## near-interface Sn_Zn in an a-Al₂O₃/a-InGaZn₄O₇ stack, distance from interface 1 into the amorphous InGaZn₄O₇: 0.3 Å
HSE06 results
remark: one site in one model; one charge is only metastable; the glass itself may hold the carrier; this method missed its lab check
(+2/+1) charge transition level above the VBM of amorphous InGaZn₄O₇: 2.83 eV
(+2/0) charge transition level above the VBM of amorphous InGaZn₄O₇: 2.55 eV